First-principles data

PBEsol run on CaO6Zn5 (P3m1), neutral missing zinc atom (site 3 of 5), 36-atom cell finished: average outward displacement of the defect's nearest neighbors = 0.562 Å, largest displacement magnitude among host-lattice atoms = 1.216 Å
PBEsol run on Fe3Mn (P4/mmm), neutral missing iron atom (next to 8 Fe), 32-atom cell finished: average outward displacement of the defect's nearest neighbors = -0.059 Å, largest displacement magnitude among host-lattice atoms = 0.059 Å
PBE run on RbAlSiO4 (P63), neutral Rb vacancy, 42-atom cell finished: average outward displacement of the defect's nearest neighbors = 0.051 Å, largest displacement magnitude among host-lattice atoms = 0.146 Å
PBEsol run on smithsonite (ZnCO3) (R-3c), neutral Zn vacancy, 40-atom cell finished: average outward displacement of the defect's nearest neighbors = 0.134 Å, largest displacement magnitude among host-lattice atoms = 0.178 Å
PBE run on WO3 (tungsten trioxide) (Pm-3m), neutral missing tungsten atom, 32-atom cell finished: average outward displacement of the defect's nearest neighbors = 0.027 Å, largest displacement magnitude among host-lattice atoms = 0.027 Å
PBEsol run on AlAsPSc (Pmn2_1), neutral arsenic antisite on the aluminum site, 32-atom cell finished: average outward displacement of the defect's nearest neighbors = 0.049 Å, largest displacement magnitude among host-lattice atoms = 0.169 Å
PBEsol run on N3Ta2Ti (I4/mmm), neutral missing nitrogen atom (next to 5 Ta and 1 Ti), 30-atom cell finished: average outward displacement of the defect's nearest neighbors = -0.121 Å, largest displacement magnitude among host-lattice atoms = 0.174 Å
PBEsol run on CuAu-ordered AgInSe2 (P-4m2), neutral Ag-on-In antisite, 32-atom cell finished: average outward displacement of the defect's nearest neighbors = -0.044 Å, largest displacement magnitude among host-lattice atoms = 0.069 Å